Calculations on W on Hf's site in monoclinic HfO2 (P21/c) (charge -2, spin 1, about C1 symmetry, nucleus: Hf with 7 O at 2.04 to 2.32 Å, 2.87 Å from the atom with the most spin) with r2SCAN on HSE06 geometries (remark: hardly checked against measurements for such a metal; this charge is never the stable one; the isotropic part lacks core polarization) yield a Hf-177 isotropic HFCC of -17.6 MHz and a ¹⁷⁷Hf anisotropic hyperfine parameter b (A∥ = a + 2b) of -0.78 MHz.